Simulation summary

With r2SCAN + spin-orbit coupling, we obtain for negative charge carriers (e⁻) in Bi2YO4F (space group P4/mmm, #123) a thermopower at 900 K for a doping level of 1e+18 cm⁻³ of -489 μV K⁻¹, a thermopower at 900 K for a doping level of 1e+19 cm⁻³ of -294 μV K⁻¹ and a thermopower at 900 K for a doping level of 1e+20 cm⁻³ of -124 μV K⁻¹.
With r2SCAN + spin-orbit coupling, we obtain for holes in CuMg2AlSe4 (space group I-42m) a thermopower at 900 K for a doping level of 1e+18 cm⁻³ of 864 μV K⁻¹, a thermopower at 900 K for a doping level of 1e+19 cm⁻³ of 666 μV K⁻¹, a thermopower at 900 K for a doping level of 1e+20 cm⁻³ of 468 μV K⁻¹ and a thermopower at 900 K for a doping level of 1e+21 cm⁻³ of 272 μV K⁻¹.
With r2SCAN + spin-orbit coupling, we obtain for negative charge carriers (e⁻) in ordered Hf0.875Ti0.125O2 (space group P1, #1) (remark: The electrons are so heavy that they may hop rather than move in bands, which the calculation assumes) a thermopower at 900 K for a doping level of 1e+18 cm⁻³ of -830 μV K⁻¹, a thermopower at 900 K for a doping level of 1e+19 cm⁻³ of -632 μV K⁻¹, a thermopower at 900 K for a doping level of 1e+20 cm⁻³ of -433 μV K⁻¹ and a thermopower at 900 K for a doping level of 1e+21 cm⁻³ of -231 μV K⁻¹.
With r2SCAN + spin-orbit coupling, we obtain for valence-band holes in BaSi6N8 (space group Imm2, #44) a thermopower at 900 K for a doping level of 1e+18 cm⁻³ of 788 μV K⁻¹, a thermopower at 900 K for a doping level of 1e+19 cm⁻³ of 590 μV K⁻¹, a thermopower at 900 K for a doping level of 1e+20 cm⁻³ of 392 μV K⁻¹ and a thermopower at 900 K for a doping level of 1e+21 cm⁻³ of 194 μV K⁻¹.